Simulation summary

With r²SCAN+rVV10, we obtain for the (01-13) facet of BiHgP (P3m1) a surface energy of 0.46 J/m².
Calculations on pyrochlore scandium disilicate with HSE06 yield a calculated energy band gap of 5.70 eV.
Calculations on K2MgSnO4 (I-4) with HSE06 yield a calculated energy band gap of 4.42 eV.
Calculations on AgBa3F32La8 (P1) with PBE0 yield a V/N of 14.8 Å^3/atom.